Computed values

- a 6-atom Sn cluster on Pt(111), lowest heaped or upright form: r²SCAN+rVV10 (remark: the program warned about an electronic state) minimum Sn–Sn distance within the cluster 2.94 angstrom, shortest distance to a surface Pt atom 2.55 angstrom, net Bader charge of the cluster 3.29 e, total Hirshfeld spin moment of the cluster 0.0 μ_B, cluster–substrate binding energy excluding the relaxation of the detached cluster (positive = bound) 17.86 eV
- clean Ir(100) surface after uptake of 6.8 N atoms/nm², surface unit cell of 1.18 nm²: rev-vdW-DF2//r²SCAN+rVV10 (remark: r2SCAN+rVV10 missed its lab check on level shifts) work function Φ 5.78 eV, ΔWF vs. unmodified surface -0.02 eV
- Al on Hf's site near the interface of amorphous HfO2 on amorphous InGaZn4O7, 1.0 Å into the amorphous HfO2 from interface 1, at a site bonded to 5 O: hybrid DFT (HSE06) (remark: one site in one model; this method missed its lab check) isotropic HFCC (17O) of the atom with the largest spin population, charge state 0 -40.4 MHz
- bare, unpassivated (001) surface of the monoclinic polymorph of HfO2, Cl atom (bonded to Zr, and to 2 Hf of the surface) of intact adsorbed ZrCl4, areal coverage of 0.95 per square nanometer: PBEsol ΔSCF on r²SCAN+rVV10 geometries (remark: its lab check passed, but had no case like this; the surface is metastable, as it has a lower form; partly dissociated, with a bond stretched by over 18%; a bond of the surface opens) Cl 2p3/2 core ionization energy (relative to the vacuum level of the surface with no adsorbate, calibrated using one experimental peak) 205.01 eV